Calculated properties

According to HSE06 hybrid DFT, tetragonal AgIn2NaSe4 [No. 121] has an electron effective mass m* of 0.15 m₀.